3C-SiC (space group F-43m), point defect Rh<sub>Si</sub>, 3C polytype, charge 0, spin 1/2, about C3v symmetry, nucleus: Si with 4 C at 1.86 to 1.89 Å, 3.1 Å from the atom with the most spin, mean of 3 alike; r2SCAN on HSE06 geometries (remark: the isotropic part lacks core polarization); ²⁹Si isotropic hf coupling (A<sub>xx</sub> + A<sub>yy</sub> + A<sub>zz</sub>)/3: 11.6 MHz; ²⁹Si anisotropic hyperfine parameter b (with A∥ = a + 2b): -0.36 MHz
diamond cubic Si (space group Fd-3m), nearest-neighbor Te<sub>Si</sub>–Au<sub>Si</sub> pair, charge +1, spin 1, about C3v symmetry, nucleus: Si with 4 Si at 2.34 to 2.36 Å, 3.86 Å from the atom with the most spin, mean of 6 alike; DD-PBE0 on HSE06 geometries (remark: the ground state is unsure; the isotropic part lacks core polarization); ²⁹Si isotropic hf coupling (A<sub>xx</sub> + A<sub>yy</sub> + A<sub>zz</sub>)/3: -6.22 MHz; ²⁹Si anisotropic hyperfine parameter b (with A∥ = a + 2b): -2.11 MHz